Computed values

1. oxygen vacancy near the a-SiO2/β-Ga2O3(-201) interface, layer: amorphous SiO2, distance from interface 2: 3.1 Å, bonded atoms: 2 Si: r²SCAN (remark: one site in one model; shallow levels aren't counted; includes a wider rearrangement of the stack; its rebonding leaves an atom further out short of a bond) favoured charge state q at EF = E_VBM of β-Ga2O3 2 e, equilibrium charge state for EF at EC of β-Ga2O3 0.00 e